Compound & Space group & System & Theory & Remark & Result \\
\hline
trigonal BaLaZn$_{2}$Si$_{2}$ & P$\bar{3}$m1, No. 164 & biaxial ε$_{∥}$ = +2%, (0001) plane & r²SCAN+D3(BJ)-ATM+SOC & - & electronic density of states near the Fermi level (within about 0.2 eV) 0.537 states/eV per atom; strain energy E$_{s}$ 8.671 meV atom⁻¹; average of the two in-plane principal stresses (tension taken as positive) 2.777 GPa \\
PdIn2 & R-3m & on the lattice of AgIn2 & DFT (r2SCAN) & - & electronic density of states near the Fermi level (within about 0.2 eV) 0.403 states/eV per atom; average v$_{F}$ 9.030 10⁵ m/s \\
Cs2H2S & C2/c & - & DFT (PBEsol) & without LO-TO splitting & highest Γ-point phonon frequency 4043 cm⁻¹ \\
MoPt2 & I4/mmm & - & DFT (r2SCAN) & - & formation energy per atom -0.23 eV atom⁻¹ \\
monoclinic Sr$_{2}$GeO$_{4}$ & P2$_{1}$/m, No. 11 & - & DFT (r2SCAN) & without LO-TO splitting & highest Γ-point phonon frequency 748 cm⁻¹ \\
tetragonal Zr$_{4}$TiCu & P4/mmm, No. 123 & - & WC & doubtful: it includes the strain energy of another functional's geometry & formation energy per atom -0.01 eV atom⁻¹ \\
monoclinic CuNbO$_{3}$ & C2/m, No. 12 & under biaxial strain of +2.4% in the (001) plane, other dimensions fixed & DFT (r2SCAN) & without LO-TO splitting & highest Γ-point phonon frequency 883 cm⁻¹ \\
monoclinic K$_{2}$HfF$_{4}$BrCl & Cm, No. 8 & at 3 GPa & N12-SX & - & computed energy gap 6.66 eV \\